Calculated properties

Sn2CdZnO4 (P4/mmm); LDA; density of states within about 0.4 eV of the Fermi level: 0.184 states/eV per atom
tetragonal Si₂W (#139), Ta_W, under -0.5% of biaxial strain in the (001) plane, 1 in 9; PBEsol; density of states within about 0.4 eV of the Fermi level: 0.173 states/eV per atom
Bi5SbTe9 (Cm), sheet, 1 layer; r2SCAN+D3(BJ); ionization energy: 5.42 eV
T′-phase CuLa₂O₄(100) surface, 9.9 Å film; PET-OMat-S (machine-learned potential); surface energy: 0.92 J/m2
AuBe (P213), (001) surface, 9.3 Å film; r2SCAN; mean distance to the nearest neighbour: 2.382 Å; distance between the film's outermost nuclei: 7.683 Å; shortest distance between two atoms: 2.315 Å
2H-MoSe₂ (#194), V_Mo×, 24-atom cell; PBE+D3(BJ); mean outward shift of the defect site's first shell of neighbours: -0.068 Å; largest shift of a host atom: 0.068 Å
TaMoN₂ (tantalum molybdenum nitride) (#156), W_Mo (site 2 of 2), 1 in 8; PBEsol; lattice constant a: 2.872 Å; lattice constant c: 11.47 Å; mean distance from the doped site to its 6 nearest neighbours: 2.190 Å; change in volume per atom: 0.095 %
CCaNa₄S (#187); PBEsol; lattice constant a: 4.491 Å; lattice constant c: 8.601 Å